Relaxed structures from a DFT study of these cases:
- C on O's site with added H near the interface of amorphous HfO2 on amorphous InGa3Zn2O8
- C on O's site near the interface of amorphous HfO2 on amorphous InGa3Zn2O8

They can include metastable forms and reference structures, such as a clean host or a free molecule. Learned potentials proposed many of the starting structures, and made any amorphous part.

A periodic cell (CGa30Hf40In10O159Zn20, charge +2), relaxed in r2SCAN:
260
Lattice="11 0 0 0 11 0 0 0 25.96" pbc="T T T"
Ga 0.895 4.896 0.112
O 0.722 1.38 0.415
Ga 1.872 9.463 0.571
O 4.196 0.081 0.703
Zn 4.719 1.965 0.759
O 4.489 5.855 0.829
O 10.295 5.894 0.93
O 0.431 8.28 0.858
O 3.488 8.567 1.049
In 9.846 2.473 1.099
O 7.79 9.976 1.227
Zn 7.359 0.845 1.595
O 1.819 5.646 1.605
O 7.176 5.888 1.629
Zn 7.148 8.07 1.61
In 9.879 9.837 1.722
Zn 5.632 4.704 2.043
O 1.35 10.467 2.025
Ga 1.511 1.358 2.148
O 3.215 2.229 2.153
O 6.091 2.761 2.245
Ga 0.509 6.868 2.203
Ga 4.496 9.933 2.199
O 0.63 3.146 2.345
O 9.058 7.779 2.275
O 9.511 0.848 2.394
Ga 8.867 5.773 2.405
Zn 2.56 4.046 2.537
In 3.511 6.933 2.63
O 9.045 3.869 2.715
O 5.851 0.16 2.831
O 5.396 8.153 2.865
O 1.69 7.912 3.154
Zn 4.757 1.886 3.386
O 4.176 5.004 3.414
O 10.52 5.962 3.603
Zn 7.625 2.892 3.689
Ga 10.854 4.109 3.732
Ga 1.496 9.685 3.812
O 10.485 9.655 3.846
O 3.451 10.132 3.798
O 1.172 0.891 4.079
O 7.874 6.322 4.234
Ga 6.985 10.716 4.23
Ga 6.409 7.654 4.329
In 9.461 7.895 4.447
In 10.045 0.747 4.547
O 1.866 4.198 4.548
O 7.613 9.034 4.469
O 7.983 1.177 4.61
O 6.447 3.757 4.954
O 3.205 6.898 5
O 3.927 1.779 5.144
O 10.381 2.93 5.061
Ga 3.422 5.137 5.177
In 1.878 2.305 5.408
Ga 3.894 10.841 5.48
Ga 7.073 5.302 5.614
O 5.785 10.732 5.593
O 5.812 6.678 5.746
O 1.544 9.329 5.681
Zn 5.164 2.974 6.195
Ga 2.582 7.958 6.298
O 9.747 7.848 6.484
O 10.256 0.118 6.581
O 3.98 4.415 6.783
Ga 10.41 3.413 6.851
Zn 10.979 9.334 6.862
O 4.124 8.849 6.968
Ga 6.404 0.307 7.189
O 1.048 2.6 7.234
O 7.991 5.061 7.174
O 10.621 5.173 7.16
Zn 5.486 7.525 7.434
C 3.801 10.22 7.4
O 6.219 2.099 7.513
Ga 9.182 6.472 7.576
O 9.155 2.453 7.741
O 1.926 7.32 7.873
Ga 9.497 0.681 8.137
O 7.857 10.622 8.07
O 4.906 10.677 8.139
O 7.361 7.455 8.191
Zn 0.874 5.773 8.424
In 7.592 3.48 8.636
O 0.521 9.623 8.736
Ga 4.087 4.61 8.763
Ga 2.352 10.164 8.814
O 4.492 6.582 8.853
Zn 1.699 2.455 8.966
Ga 7.703 9.04 9.008
O 3.663 2.805 9.089
O 10.14 6.724 9.228
Zn 5.231 1.65 9.268
O 5.919 4.505 9.452
O 2.376 5.318 9.639
Ga 2.831 7.278 9.564
O 1.954 0.637 9.853
O 9.725 0.783 9.978
O 3.373 9.028 9.951
O 7.045 1.958 10.067
In 6.224 6.503 10.146
Ga 10.833 8.532 10.066
O 9.052 9.075 10.257
O 6.388 8.84 10.356
O 8.761 4.059 10.45
O 1.084 2.979 10.711
Ga 9.466 5.759 10.719
O 1.278 7.534 10.693
O 4.788 0.611 10.817
Ga 4.809 9.793 10.865
Zn 0.407 0.305 10.965
Ga 8.164 0.821 11.007
In 3.169 1.835 11.244
O 8.015 6.746 11.165
Ga 1.795 4.624 11.437
Zn 7.174 3.383 11.549
O 3.513 3.862 11.689
O 10.915 5.166 11.683
O 4.997 6.592 11.845
Ga 7.914 8.663 11.768
O 0.173 9.498 11.869
In 10.196 3.03 12.019
O 7.649 10.526 12.201
O 8.251 1.978 12.492
Ga 4.649 4.959 12.538
Ga 1.118 7.906 12.551
O 4.748 9.357 12.6
O 10.928 1.161 12.688
O 2.727 0.753 12.946
O 6.215 4.099 12.947
O 2.1 6.171 12.876
O 1.241 3.571 13.275
Zn 5.703 7.827 13.271
O 10.56 7.256 13.407
O 7.599 8.068 13.448
Zn 10.359 10.341 13.409
Zn 3.442 10.081 13.689
O 9.664 4.085 13.823
Hf 0.239 5.375 13.879
Hf 7.346 0.693 14.085
Hf 1.452 1.768 14.092
O 2.095 8.507 14.089
O 4.307 5.133 14.397
Zn 8.905 7.233 14.604
O 5.654 1.947 14.691
O 8.915 10.591 14.683
Hf 3.152 6.793 14.755
Hf 5.811 3.941 15.02
O 4.901 7.801 15.024
O 0.555 10.819 15.034
O 8.353 2.025 15.339
O 6.091 10.533 15.274
O 1.656 5.508 15.398
O 2.892 2.259 15.49
O 0.177 2.266 15.65
O 7.405 4.962 15.583
O 10.089 5.818 15.633
O 3.283 10.445 15.577
Hf 9.201 3.91 15.85
Hf 9.885 0.778 16.07
Hf 4.561 0.898 16.111
O 7.912 7.718 16.22
Hf 1.523 9.408 16.17
Hf 6.158 8.787 16.426
O 2.64 7.588 16.619
O 10.956 8.03 16.677
O 5.42 3.959 17.007
Hf 1.798 2.953 17.123
O 10.98 4.066 17.133
Hf 0.69 6.148 17.087
O 10.181 10.325 17.457
O 5.945 1.203 17.57
O 5.473 7.166 17.599
Hf 9.134 8.444 17.735
O 9.505 1.8 17.844
O 8.462 4.242 17.75
Hf 6.89 5.611 17.756
O 7.514 9.684 17.831
O 3.497 1.859 17.877
O 4.94 9.711 17.891
O 2.145 9.998 17.919
O 2.208 4.766 18.027
Hf 3.679 8.062 18.422
O 1.04 1.69 18.492
O 8.257 6.815 18.717
Hf 5.282 2.839 18.753
Hf 10.054 3.619 18.935
O 10.77 5.738 18.935
O 1.662 7.48 19.001
Hf 6.418 10.93 19.149
Hf 10.107 0.39 19.198
Hf 2.699 0.46 19.292
O 6.134 4.743 19.415
O 10.147 8.425 19.531
O 3.84 6.425 19.647
O 6.92 2.092 19.764
Hf 1.797 5.585 19.915
O 4.645 0.921 19.971
O 8.371 10.794 20.043
O 3.292 9.402 20.087
O 0.797 10.78 20.183
O 0.765 3.849 20.317
O 8.911 4.52 20.348
O 9.899 2.035 20.426
O 4.207 3.439 20.406
Hf 9.474 6.512 20.459
Hf 0.984 8.76 20.484
O 6.137 9.744 20.857
O 2.396 1.561 21.109
Hf 4.759 5.329 21.127
Hf 7.561 3.284 21.237
O 0.415 6.789 21.286
O 8.054 7.702 21.315
Hf 0.59 2.233 21.498
O 2.68 5.605 21.745
Hf 8.085 9.659 21.734
Hf 4.237 1.996 21.95
Hf 4.401 9.052 21.855
O 10.247 9.475 21.895
O 6.639 4.937 21.991
O 5.284 7.184 21.988
O 2.295 8.465 22.136
O 6.234 2.161 22.505
O 4.297 10.97 22.537
O 9.13 5.798 22.565
O 8.716 2.796 22.868
O 4.242 3.965 22.866
Hf 7.204 6.733 22.936
Hf 1.648 6.798 23.044
O 0.55 3.454 23.092
O 0.45 0.943 23.238
O 7.044 8.802 23.371
O 8.639 10.795 23.434
Hf 9.74 4.326 23.749
Hf 10.654 10.166 23.678
O 3.222 1.73 24.03
O 0.355 8.242 23.955
O 4.231 8.92 24.035
Hf 7.154 2.281 24.365
O 3.078 6.377 24.439
O 0.293 5.825 24.482
O 5.744 6.019 24.482
Hf 3.957 10.86 24.552
Hf 1.328 2.171 24.656
Hf 4.144 4.536 24.698
O 6.119 0.384 24.782
O 8.362 6.929 24.794
O 8.063 4.074 24.905
O 1.956 10.345 24.948
Hf 7.493 9.92 25.032
O 5.489 3.125 25.383
Hf 10.187 7.412 25.351
Hf 4.574 7.483 25.43
O 9.61 9.497 25.42
O 10.698 3.525 25.492
O 2.362 3.846 25.469
Zn 7.229 5.567 25.719
O 6.226 8.473 25.908
O 8.238 1.533 25.955

A periodic cell (CGa30Hf40In10O159Zn20, charge +3, net moment 1 μB), relaxed in r2SCAN:
260
Lattice="11 0 0 0 11 0 0 0 25.96" pbc="T T T"
O 8.192 1.461 0.013
O 6.21 8.415 0.011
Ga 0.835 4.894 0.115
O 0.623 1.332 0.425
Ga 1.797 9.447 0.572
O 4.224 0.033 0.73
Zn 4.701 1.927 0.748
O 4.462 5.809 0.787
O 10.255 5.915 0.934
O 0.328 8.31 0.907
O 3.407 8.526 0.967
In 9.793 2.415 1.094
O 7.705 9.95 1.292
O 1.78 5.643 1.601
Zn 7.286 0.824 1.651
O 7.157 5.843 1.663
Zn 7.036 8.013 1.758
In 9.775 9.8 1.788
Zn 5.635 4.65 2.004
O 1.311 10.465 2.045
Ga 1.485 1.344 2.146
O 3.201 2.174 2.121
Ga 0.469 6.88 2.232
Ga 4.45 9.883 2.193
O 6.092 2.658 2.27
O 0.622 3.104 2.326
O 8.961 7.772 2.368
O 9.329 0.856 2.519
Zn 2.535 3.992 2.479
Ga 8.848 5.731 2.487
In 3.436 6.845 2.484
O 9.049 3.8 2.653
O 5.213 8.142 2.865
O 5.822 0.1 2.972
O 1.679 7.941 3.135
O 4.184 4.865 3.338
Zn 4.684 1.814 3.406
Zn 7.615 2.935 3.604
O 10.585 5.913 3.573
Ga 10.879 4.093 3.706
Ga 1.477 9.696 3.803
O 3.448 10.139 3.806
O 10.402 9.628 3.93
O 1.159 0.899 4.097
O 8.145 6.031 4.306
Ga 6.882 10.596 4.375
O 1.868 4.16 4.51
In 9.181 7.881 4.501
In 10.083 0.731 4.572
O 7.226 8.839 4.599
Ga 5.571 7.908 4.671
O 3.24 6.809 4.801
O 7.999 0.976 4.974
O 10.322 2.935 5.038
O 6.555 3.557 5.046
Ga 3.464 5.054 5.087
O 3.88 1.675 5.171
In 1.828 2.33 5.474
Ga 4.096 10.642 5.5
Ga 7.141 5.201 5.552
O 5.755 6.401 5.683
O 1.626 9.333 5.687
O 5.862 10.962 5.902
Ga 2.725 7.932 6.108
O 4.505 8.723 6.087
Zn 5.064 2.917 6.152
O 9.661 7.971 6.504
O 10.423 0.194 6.635
Ga 7.237 0.969 6.718
O 3.913 4.371 6.748
Ga 10.258 3.518 6.795
Zn 0.003 9.324 6.79
O 2.099 0.787 7.096
O 10.487 5.295 7.08
C 2.802 10.826 7.122
O 7.917 5.11 7.24
O 0.975 3.033 7.264
Zn 5.538 7.396 7.332
O 6.217 2.238 7.535
O 9.001 2.385 7.59
Ga 9.111 6.564 7.574
O 2.043 7.342 7.697
O 7.946 10.81 8.018
O 7.363 7.556 8.115
Ga 9.667 0.701 8.209
Zn 0.916 5.774 8.194
In 7.591 3.576 8.692
Ga 4.074 4.606 8.719
O 0.461 9.609 8.709
O 4.515 6.606 8.761
Zn 1.624 2.535 8.934
Ga 7.693 9.187 8.862
Ga 2.212 10.111 9.037
O 3.637 2.801 9.058
Zn 5.319 1.728 9.169
O 10.182 6.783 9.211
Ga 2.845 7.263 9.438
O 5.868 4.546 9.476
O 2.35 5.356 9.533
O 3.545 9.029 9.623
O 1.857 0.671 9.886
O 9.775 0.932 10.026
Ga 10.776 8.514 10.043
O 7.026 2.046 10.125
In 6.23 6.555 10.099
O 6.403 8.907 10.239
O 9.022 9.19 10.154
O 4.632 0.527 10.417
O 8.787 4.101 10.437
O 1.399 7.713 10.619
O 1.11 3.029 10.717
Ga 9.494 5.797 10.689
Ga 4.841 9.782 10.794
Ga 8.17 0.894 11.004
Zn 0.381 0.332 11.066
In 3.191 1.902 11.147
O 8.041 6.815 11.066
Ga 1.809 4.692 11.412
Zn 7.243 3.456 11.621
O 3.533 3.941 11.616
O 10.935 5.221 11.662
Ga 7.917 8.744 11.67
O 5.015 6.664 11.795
O 0.106 9.495 11.838
In 10.26 3.049 12.047
O 7.59 10.594 12.155
O 8.312 2.021 12.5
Ga 4.666 5.028 12.493
Ga 1.146 7.938 12.511
O 4.696 9.386 12.512
O 10.975 1.185 12.758
O 2.096 6.211 12.815
O 2.839 0.845 12.884
O 6.208 4.158 12.957
Zn 5.726 7.899 13.238
O 1.257 3.606 13.282
O 7.623 8.129 13.343
O 10.581 7.306 13.376
Zn 10.389 10.324 13.45
Zn 3.462 10.135 13.68
O 9.677 4.122 13.806
Hf 0.239 5.423 13.869
O 2.124 8.554 14.03
Hf 7.38 0.74 14.1
Hf 1.552 1.812 14.092
O 4.273 5.196 14.341
Zn 8.929 7.358 14.556
O 5.704 1.993 14.689
Hf 3.158 6.863 14.735
O 8.928 10.624 14.689
Hf 5.73 3.986 15.031
O 4.912 7.867 14.976
O 0.568 10.796 15.01
O 8.421 2.07 15.33
O 6.1 10.57 15.258
O 1.645 5.59 15.37
O 2.993 2.368 15.468
O 3.275 10.522 15.549
O 7.332 5.01 15.581
O 10.058 5.883 15.598
O 0.34 2.206 15.702
Hf 9.123 4.01 15.825
Hf 9.931 0.817 16.075
Hf 4.577 0.95 16.107
O 7.93 7.832 16.15
Hf 1.526 9.431 16.182
Hf 6.153 8.828 16.43
O 2.669 7.647 16.599
O 10.963 8.06 16.672
O 5.374 3.959 17.013
Hf 1.804 2.974 17.122
O 10.939 4.09 17.072
Hf 0.658 6.162 17.075
O 10.166 10.352 17.458
O 5.936 1.214 17.584
O 5.463 7.178 17.563
O 8.424 4.251 17.733
Hf 9.122 8.474 17.722
O 9.507 1.811 17.846
Hf 6.842 5.614 17.786
O 3.48 1.858 17.865
O 4.928 9.717 17.903
O 7.495 9.699 17.855
O 2.127 10.055 17.91
O 2.163 4.8 18.009
Hf 3.667 8.074 18.43
O 1.035 1.763 18.532
O 8.229 6.837 18.68
Hf 5.253 2.842 18.774
Hf 10.041 3.631 18.911
O 10.738 5.752 18.914
O 1.64 7.504 18.986
Hf 10.056 0.399 19.219
Hf 6.387 10.936 19.171
Hf 2.661 0.494 19.304
O 6.085 4.752 19.418
O 10.118 8.442 19.528
O 3.818 6.434 19.643
O 6.891 2.099 19.78
Hf 1.763 5.608 19.913
O 4.611 0.937 19.978
O 3.253 9.415 20.085
O 8.332 10.803 20.075
O 0.755 10.791 20.178
O 0.722 3.883 20.331
O 8.866 4.528 20.304
O 9.86 2.058 20.427
O 4.162 3.444 20.41
Hf 9.439 6.517 20.444
Hf 0.954 8.773 20.484
O 6.098 9.751 20.879
O 2.356 1.575 21.135
Hf 4.719 5.331 21.143
Hf 7.561 3.279 21.249
O 0.38 6.803 21.274
O 8.022 7.702 21.316
Hf 0.552 2.259 21.508
O 2.644 5.619 21.741
Hf 8.039 9.657 21.765
Hf 4.357 9.056 21.853
O 10.199 9.482 21.917
Hf 4.205 2.007 21.965
O 6.606 4.924 21.981
O 5.251 7.186 21.993
O 2.257 8.469 22.138
O 6.207 2.16 22.515
O 9.098 5.765 22.531
O 4.241 10.975 22.543
O 8.701 2.785 22.881
O 4.203 3.966 22.873
Hf 7.179 6.71 22.93
Hf 1.607 6.803 23.048
O 0.517 3.453 23.118
O 0.401 0.942 23.245
O 7.03 8.772 23.412
O 8.578 10.802 23.464
Hf 10.589 10.176 23.7
Hf 9.697 4.331 23.772
O 0.334 8.26 23.99
O 4.211 8.923 24.025
O 3.188 1.737 24.066
Hf 7.135 2.246 24.371
O 3.045 6.36 24.426
O 0.253 5.825 24.48
O 5.724 5.995 24.474
Hf 3.92 10.86 24.557
Hf 1.277 2.154 24.674
Hf 4.101 4.516 24.719
O 6.065 0.367 24.786
O 8.353 6.856 24.767
O 8.023 4.038 24.927
O 1.924 10.372 24.977
Hf 7.436 9.9 25.082
O 5.463 3.109 25.404
Hf 10.141 7.407 25.36
Hf 4.559 7.478 25.384
O 9.529 9.476 25.443
O 10.656 3.512 25.51
O 2.313 3.835 25.498
Zn 7.205 5.555 25.74

A periodic cell (CGa30Hf40In10O159Zn20, charge +1, net moment 1 μB), relaxed in r2SCAN:
260
Lattice="11 0 0 0 11 0 0 0 25.96" pbc="T T T"
O 6.234 8.401 -0.001
Ga 0.831 4.899 0.129
O 0.637 1.356 0.432
Ga 1.798 9.459 0.576
O 4.201 0.032 0.714
Zn 4.715 1.927 0.76
O 4.474 5.799 0.751
O 10.267 5.929 0.926
O 0.321 8.33 0.899
O 3.403 8.521 0.931
In 9.798 2.436 1.116
O 7.714 9.966 1.267
O 1.792 5.664 1.589
Zn 7.316 0.847 1.659
O 7.17 5.866 1.669
Zn 7.028 8.043 1.792
In 9.775 9.809 1.808
Zn 5.664 4.665 2.016
O 1.333 10.483 2.043
O 3.21 2.202 2.098
Ga 1.498 1.365 2.168
O 6.115 2.685 2.24
Ga 0.474 6.899 2.234
Ga 4.435 9.921 2.221
O 0.634 3.139 2.323
O 8.959 7.79 2.377
O 9.326 0.876 2.519
Zn 2.549 4.015 2.503
Ga 8.849 5.751 2.529
In 3.443 6.866 2.471
O 9.059 3.816 2.684
O 5.818 0.133 2.929
O 5.199 8.173 2.855
O 1.687 7.968 3.114
O 4.208 4.898 3.319
Zn 4.712 1.874 3.399
Zn 7.629 2.909 3.638
O 10.595 5.929 3.564
Ga 10.905 4.117 3.727
Ga 1.483 9.72 3.814
O 3.445 10.161 3.834
O 10.397 9.654 3.925
O 1.168 0.936 4.093
O 8.163 6.064 4.328
Ga 6.843 10.617 4.356
O 1.898 4.227 4.511
In 9.146 7.937 4.533
In 10.09 0.748 4.598
O 7.177 8.854 4.57
Ga 5.497 7.939 4.697
O 3.299 6.863 4.762
O 7.983 0.991 4.978
O 6.56 3.606 5.04
O 3.908 1.796 5.124
O 10.406 2.942 5.078
Ga 3.534 5.103 5.086
In 1.851 2.394 5.497
Ga 7.157 5.237 5.578
Ga 3.992 10.748 5.572
O 5.752 6.414 5.692
O 1.571 9.315 5.681
O 5.813 10.973 5.867
Ga 2.724 7.963 6.093
O 4.487 8.734 6.146
Zn 5.086 2.962 6.165
O 9.564 8.071 6.548
O 10.404 0.226 6.658
Ga 7.176 0.916 6.713
Ga 10.26 3.611 6.807
O 3.916 4.415 6.769
Zn 10.984 9.35 6.82
O 10.495 5.41 6.933
O 2.053 1.011 7.122
C 2.77 10.981 7.12
O 1.061 3.375 7.331
O 7.945 5.121 7.263
Zn 5.497 7.415 7.355
O 6.241 2.246 7.538
Ga 9.148 6.59 7.587
O 2.062 7.207 7.618
O 9.097 2.467 7.674
Zn 1.197 5.433 7.822
O 7.924 10.829 8.047
Ga 9.645 0.735 8.229
O 7.317 7.548 8.157
In 7.604 3.583 8.708
O 0.49 9.573 8.716
Ga 4.109 4.602 8.757
O 4.506 6.596 8.796
Zn 1.653 2.424 8.878
Ga 7.688 9.181 8.878
Ga 2.272 10.164 8.871
O 3.669 2.786 9.072
Zn 5.331 1.694 9.167
O 10.097 6.787 9.234
Ga 2.772 7.239 9.398
O 5.893 4.542 9.529
O 2.375 5.319 9.515
O 3.48 8.991 9.63
O 1.866 0.63 9.909
Ga 10.772 8.467 10.003
O 9.765 0.924 10.059
O 7.027 2.035 10.135
In 6.238 6.574 10.1
O 9.018 9.189 10.177
O 6.397 8.904 10.278
O 4.648 0.497 10.428
O 8.794 4.085 10.485
O 1.35 7.629 10.63
O 1.097 3.002 10.679
Ga 9.49 5.796 10.7
Ga 4.782 9.731 10.773
Zn 0.382 0.263 11.043
Ga 8.154 0.873 11.019
In 3.184 1.875 11.129
O 8.028 6.792 11.14
Ga 1.792 4.677 11.308
Zn 7.234 3.449 11.621
O 3.5 3.921 11.629
O 10.951 5.202 11.662
Ga 7.913 8.725 11.686
O 5.033 6.638 11.822
O 0.105 9.465 11.864
In 10.264 3.019 12.001
O 7.593 10.582 12.19
O 8.294 2.004 12.521
Ga 4.646 5.005 12.486
Ga 1.133 7.918 12.505
O 4.662 9.352 12.506
O 10.981 1.16 12.751
O 2.103 6.21 12.841
O 2.859 0.847 12.899
O 6.18 4.117 12.965
Zn 5.717 7.886 13.234
O 1.254 3.575 13.29
O 10.576 7.271 13.385
O 7.61 8.151 13.382
Zn 10.379 10.312 13.445
Zn 3.444 10.121 13.667
O 9.684 4.092 13.798
Hf 0.255 5.388 13.849
Hf 7.384 0.723 14.094
Hf 1.543 1.795 14.075
O 2.101 8.544 14.054
O 4.265 5.173 14.348
Zn 8.931 7.342 14.545
O 5.704 1.97 14.698
Hf 3.147 6.839 14.721
O 8.927 10.61 14.703
Hf 5.722 3.965 15.022
O 4.903 7.847 14.982
O 0.554 10.772 15.023
O 8.424 2.056 15.339
O 6.094 10.551 15.264
O 1.649 5.559 15.373
O 2.993 2.346 15.473
O 3.275 10.501 15.547
O 7.326 4.992 15.571
O 10.063 5.863 15.594
O 0.346 2.18 15.709
Hf 9.121 3.999 15.803
Hf 9.93 0.801 16.078
Hf 4.573 0.928 16.102
O 7.929 7.803 16.155
Hf 1.532 9.409 16.164
Hf 6.151 8.805 16.415
O 2.661 7.617 16.602
O 10.958 8.047 16.674
O 5.378 3.946 17.017
Hf 1.802 2.954 17.113
O 10.936 4.069 17.068
Hf 0.652 6.144 17.059
O 10.148 10.338 17.468
O 5.933 1.199 17.583
O 5.461 7.161 17.565
O 8.425 4.239 17.723
Hf 9.118 8.457 17.721
Hf 6.84 5.595 17.777
O 3.478 1.846 17.869
O 9.504 1.795 17.856
O 4.927 9.699 17.896
O 7.488 9.678 17.855
O 2.131 10.038 17.903
O 2.159 4.782 18.008
Hf 3.664 8.061 18.422
O 1.033 1.74 18.528
O 8.225 6.82 18.681
Hf 5.251 2.827 18.773
Hf 10.036 3.616 18.901
O 10.737 5.742 18.906
O 1.64 7.496 18.991
Hf 10.059 0.386 19.223
Hf 6.386 10.921 19.166
Hf 2.66 0.478 19.3
O 6.085 4.738 19.415
O 10.116 8.427 19.527
O 3.814 6.418 19.636
O 6.892 2.087 19.775
Hf 1.76 5.597 19.903
O 4.61 0.924 19.974
O 3.256 9.404 20.082
O 8.331 10.792 20.07
O 0.76 10.774 20.177
O 0.717 3.873 20.323
O 8.862 4.514 20.292
O 9.861 2.046 20.431
O 4.163 3.434 20.41
Hf 9.436 6.503 20.439
Hf 0.953 8.757 20.484
O 6.099 9.745 20.88
O 2.351 1.572 21.129
Hf 4.715 5.323 21.144
Hf 7.558 3.271 21.247
O 0.377 6.792 21.27
O 8.023 7.694 21.307
Hf 0.548 2.259 21.514
O 2.639 5.605 21.732
Hf 8.043 9.649 21.765
Hf 4.356 9.053 21.854
O 10.202 9.474 21.914
Hf 4.198 2.006 21.973
O 6.606 4.919 21.972
O 5.249 7.182 21.981
O 2.259 8.457 22.132
O 6.205 2.153 22.503
O 9.098 5.754 22.508
O 4.234 10.973 22.537
O 8.697 2.793 22.88
O 4.207 3.97 22.875
Hf 7.182 6.701 22.927
Hf 1.609 6.79 23.049
O 0.503 3.46 23.113
O 0.391 0.948 23.247
O 7.042 8.761 23.409
O 8.577 10.803 23.447
Hf 10.594 10.171 23.699
Hf 9.687 4.343 23.782
O 3.175 1.734 24.046
O 0.344 8.255 23.982
O 4.218 8.929 24.018
Hf 7.132 2.245 24.372
O 3.061 6.369 24.404
O 0.257 5.824 24.471
O 5.738 5.999 24.457
Hf 3.906 10.862 24.559
Hf 1.27 2.165 24.679
Hf 4.11 4.524 24.73
O 8.377 6.823 24.742
O 6.059 0.364 24.773
O 8.008 4.044 24.922
O 1.908 10.371 24.962
Hf 7.437 9.906 25.082
O 5.457 3.094 25.378
Hf 10.149 7.41 25.359
Hf 4.57 7.486 25.385
O 9.524 9.463 25.409
O 10.648 3.521 25.511
O 2.307 3.85 25.473
Zn 7.207 5.57 25.751
O 8.209 1.463 25.948
